| crystal | symmetry | case | theory | remark | log10 of the hydrogen solubility (atoms per host atom) at 100 °C | log10 of the hydrogen solubility (atoms per host atom) at 400 °C | log10 of the hydrogen solubility (atoms per host atom) at 800 °C |
|---|---|---|---|---|---|---|---|
| HfB₂ | #191 | H interstitial (Hᵢ), at 1 bar H₂, assuming no compound formation | r2SCAN | not checked against measurements | -27.8 | -17.0 | -12.0 |